| Formula | Space group | System | Method | Remark | Result | experiment |
|---|---|---|---|---|---|---|
| SbSe | Fm-3m | - | AM05 | - | average volume per atom 26 A^3/atom | - |
| La4AgAlSn2 | C2/m | - | DFT (PBEsol) | - | computed band gap 0.0 eV | - |
| BaTiTe2H2 | Pmm2 | ε_biax = +2.25% in the (100) plane, all other strains zero | DFT (PBE) | without LO-TO splitting | top zone-centre optical mode 1258 cm^-1 | - |
| Ir5B4 | P6_3/mmc | under biaxial strain of +3% in the (0001) plane | DFT (PBEsol) | - | D(E) averaged from about 0.4 eV below to about 0.4 eV above EF 0.407 states/eV per atom; average in-plane normal stress (+ tensile, − compressive) 9.309 GPa | - |
| LaB6 | Pm-3m | - | r2SCAN meta-GGA | without LO-TO splitting | top zone-centre optical mode 1266 cm^-1 | highest zone-centre phonon = 1262 cm⁻¹ (single crystal, A1g mode, highest of the Raman-active modes, Raman scattering) |
| CsTlCl3 | Fm-3m | +1% uniaxial strain along [110] | rSCAN | doubtful | harmonic average of the effective mass of holes over crystal directions 0.610 m0 | - |
| ordered NaTa0.5Nb0.5O3 | R-3 | - | DFT (PBEsol) | - | average volume per atom 12 A^3/atom | - |
| Cu2O | Pn-3m | +4.5% biaxial strain in the (001) plane | rigid-ion Morse (force field) | - | lowest q = 0 optical phonon frequency ν_opt (minus sign if imaginary) -81.56 cm^-1 | - |
| ordered Cd0.25Mg0.25Zn0.5Te | Pmm2 | - | HSE06@PBE | - | computed minimum direct band gap 1.865 eV | - |
| Ti6GaSb | P-6m2 | - | PET-OMat-S (machine-learned potential) | - | stiffness matrix element C11 -20.74 GPa; stiffness matrix element C12 289.9 GPa; stiffness matrix element C13 72.79 GPa; stiffness matrix element C33 202.9 GPa; stiffness matrix element C44 37.70 GPa | - |
| InScS3 | P6_3/mmc | - | DFT (PBEsol) | - | harmonic average of the effective mass of holes over crystal directions 0.260 m0 | - |
| wurtzite GaSb | - | uniaxial strain ε = -1% along [0001] | MACE-MPA-0+D3(BJ) (machine-learned potential) | - | average volume per atom 28 A^3/atom | - |